{"formula": "polar orthorhombic (Pca21) HfO2 with In on 6.25% of the cation sites and compensating vacancies on 1.56% of the O sites", "case": "stress-free, one quasi-random Hf30In2O63 cell", "xc": "DFT-LDA", "remark": "not checked against measurements", "K_VRH [GPa]": 234, "shear modulus G (VRH) [GPa]": 111}
{"formula": "quartz (silicon dioxide)", "sg": "P3221", "case": "Al_Si–F_O, net charge 0 e", "xc": "r2SCAN meta-GGA", "O Bader charge averaged over 3 atoms located 2.1 Å from the center of the defect [e]": -1.61, "Bader charge of one Si atom 2.5 Å from the defect center [e]": 3.24, "Bader charge of one O atom 3.0 Å from the defect center [e]": -1.60, "Bader charge of one O atom 3.3 Å from the defect center [e]": -1.61, "Bader charge of one Si atom 3.3 Å from the defect center [e]": 3.23, "Bader charge of one O atom 3.4 Å from the defect center [e]": -1.61}
{"formula": "tetragonal (P42/nmc) ZrO2 with Ga on 6.25% of the cation sites and compensating vacancies on 1.56% of the O sites", "case": "clamped to the polar phase's (111) plane at +2% biaxial strain, in its own lowest orientation, one quasi-random Zr30Ga2O63 cell", "xc": "r2SCAN meta-GGA", "remark": "not checked against measurements; the tetragonal cell is distorted, and is tetragonal only on average", "shortest lattice parameter of the pseudocubic cell [Å]": 5.112, "pseudocubic lattice parameter bpc, with apc ≤ bpc ≤ cpc [Å]": 5.118, "longest pseudocubic axis [Å]": 5.263}
{"formula": "gas-phase protolysis Al(CH3CH(CH3)O)(CH3)2 + HCOOH → Al(HCOO)(CH3)2 + CH3CH(CH3)OH", "xc": "PBE0-D3(BJ)//ωB97X-D3(BJ)", "reaction enthalpy ΔHr (298 K) [kJ mol⁻¹]": -66.6}
{"formula": "Si on C's site near the interface of SiO2 on 4H-SiC(11-20)", "case": "0.3 Å into the 4H-SiC from interface 2, at a site bonded to 1 O + 3 Si", "xc": "TASK", "remark": "one site in one model; shallow levels aren't counted; includes a wider rearrangement of the stack; its depth differs with its charge", "q(EF = E_VBM), 4H-SiC [e]": 2, "most stable charge state when EF lies at the CBM of 4H-SiC [e]": 0.00}
{"formula": "Mn adatom on freestanding h-BN monolayer with a B vacancy, biaxially stretched by 6%", "xc": "rev-vdW-DF2 on r²SCAN+rVV10 geometries", "remark": "the same calculation in r2SCAN+rVV10 missed its lab check", "−ΔE_ads at the most stable site, relative to the free atom [eV]": 8.81, "ETS (through-sheet penetration, free atom = 0) [eV]": -8.79}
{"formula": "S substituting for Si at the coincidence interface of tetragonal WSi2(110) with Si-terminated 3C-SiC(111)", "case": "one impurity atom per 0.71 nm², near-coincidence match of 4:9 surface cells, in-plane rotation 0.2°, misfit accommodated by straining SiC -1.7% and -2.5%", "xc": "r2SCAN meta-GGA", "remark": "not checked against measurements; an idealized interface, with no sites tried inside the SiC", "segregation energy at the most stable site, relative to a substitutional site in bulk WSi2 (negative = favorable segregation) [eV]": -2.79}
{"formula": "amorphous Si3N4 with 4.3 NH2 and 4.3 NH per nm²", "case": "reaction N-H* + Ru(EtCp)(dmpd) → N-Ru(dmpd)* + EtCpH (Ru(EtCp)(dmpd) = (2,4-dimethylpentadienyl)(ethylcyclopentadienyl)ruthenium) at a full inhibitor layer of acetylacetone (enol) (bound by Hacac + NH2* → C5H7O2* + NH3; 3.4 per nm²), less one molecule per cell,, 1.16 nm² cell", "xc": "rev-vdW-DF2//r²SCAN+rVV10", "remark": "not checked against measurements; a spectator ligand has slipped on or left its metal; its edge-sharing tetrahedra may be unusually reactive; one patch of a glass that a learned potential made; the slab has a lower form", "transition-state energy referenced to the reactants at infinite separation [eV]": 2.71, "transition-state destabilization by the inhibitor (positive if raised), inhibited minus uninhibited surface at their respective best sites [eV]": 1.54, "ΔE_rxn (separated reactants → adsorbed products) [eV]": 1.99}
{"formula": "near-interfacial nitrogen vacancy in the Al2O3/Al0.25Ga0.75N(0001) system", "case": "Ga-face (0001) Al0.25Ga0.75N/Al2O3 interface 1, 4.0 Å on the Al0.25Ga0.75N side, bonded to 2 Al + 2 Ga", "xc": "HSE06 hybrid DFT", "remark": "one site in one model; this method missed its lab check", "ET,vert(+1→0) − EV(Al0.25Ga0.75N) [eV]": 4.03, "Franck-Condon relaxation energy in charge state 0 after the vertical transition from +1 [eV]": 0.71, "ET,vert(0→+1) − EV(Al0.25Ga0.75N) [eV]": 2.47, "Franck-Condon relaxation energy in charge state +1 after the vertical transition from 0 [eV]": 0.84, "ΔQ between the relaxed geometries of charge states +1 and 0 [amu^½ Å]": 2.7}
{"formula": "reaction [Zr(OH)4(H2O)2] + H2O2 ⇌ [Zr(O2)(OH)2(H2O)2] + 2 H2O in aqueous solution", "case": "ligand, in any protonation state: peroxide", "xc": "DLPNO-CCSD(T)/CBS//B3LYP-D4 plus ωB97M-V/SMD solvation with no outer waters", "remark": "not checked against measurements, and ωB97M-V/SMD's mean absolute error on binding constants is 8.1 log units", "decadic logarithm of Keq at 25 °C": 5.3}
{"formula": "bare, unpassivated (-111) surface of the monoclinic polymorph of ZrO2", "case": "surface Zr atom (bonded to 7 O, and to O of the adsorbate; 1.5 Å below the adsorbate-free surface's top heavy atom) beside reacted H2O2 (split into HO2 (on Zr) and H (on O)), adsorbed at an areal density of 0.75/nm²", "xc": "HSE06 ΔSCF on r²SCAN+rVV10 geometries", "remark": "its lab check passed, but had no case like this; other products may be lower; less sure for a transition metal in a compound", "EB(Zr 3d5/2) − EB(substrate Zr 3d5/2) [eV]": 0.14}
{"formula": "Ru(CH2C(CH)CH2)* → Ru* + CH2C(CH)CH2* on the Al-terminated RuAl(100) surface", "xc": "rev-vdW-DF2", "breaking Ru-C bond distance at the TS [Å]": 2.73, "ν‡ (magnitude of the imaginary frequency, fixed slab) [cm-1]": 99, "net adsorbate charge at the transition state from Bader analysis [e]": -3.55, "ZPE correction to the forward barrier [eV]": 0.00}
{"formula": "HfAg", "sg": "P4/nmm", "case": "r2SCAN structure", "xc": "HSE06 + Boltzmann transport with a constant relaxation time", "remark": "the same calculation in r2SCAN missed its lab check on Hall coefficients for a constant mean free path; a component's sign depends on the scattering that is assumed", "low-field Hall coefficient R0 for H ∥ a at T = 295 K [×10⁻¹⁰ m³/C]": -1.08, "ordinary Hall resistivity per unit field ρH/B at 295 K for weak B along c (negative for electron-like conduction) [×10⁻¹⁰ m³/C]": 1.57, "ordinary ⟨RH⟩ (295 K, B → 0, orientation average) [×10⁻¹⁰ m³/C]": -0.197}
{"formula": "two-atom system of uncharged Mo and I in free space", "case": "projectile: I, target: Mo at rest, energy: lab frame, scattering: classical, potential: repulsive part, state: lowest found", "xc": "scalar-relativistic r²SCAN", "remark": "not checked against measurements", "Sn(E = 232 eV) [eV Å²]": 648, "Sn(E = 697 eV) [eV Å²]": 1220, "Sn(E = 2323 eV) [eV Å²]": 2200, "Sn(E = 6968 eV) [eV Å²]": 3570}
{"formula": "gas-phase EI fragmentation Co(OAc)2 + e⁻ → [OAc]⁺ (rearrangement ion) + Co(OAc) + 2e⁻", "xc": "B2GP-PLYP-D3(BJ)//ωB97X-D3(BJ)", "remark": "not checked against measurements; spin-contaminated; an electronic state is unsure", "minimum energy thermochemically required for the reaction at 0 K [eV]": 12.80}
{"formula": "Cu2O(100) with a bridging OH density of 5.6 nm⁻², as a model of the native oxide on Cu", "case": "reaction O-H* + Ti(NMe2)4 → O-Ti(NMe2)3* + HNMe2 (Ti(NMe2)4 = tetrakis(dimethylamido)titanium), 1.43 nm² surface unit cell, gas-phase pressure of 10 Pa", "xc": "transition-state theory on r²SCAN+rVV10", "remark": "this method missed its lab check on sticking probabilities", "log₁₀ of the net reaction rate per surface site (s⁻¹) at 150 °C, side reactions ignored": 4.2, "log₁₀ of the net reaction rate per surface site (s⁻¹) at 250 °C, side reactions ignored": 4.2, "log₁₀ of the net reaction rate per surface site (s⁻¹) at 350 °C, side reactions ignored": 3.6, "log₁₀ of the net reaction rate per surface site (s⁻¹) at 450 °C, side reactions ignored": 2.6}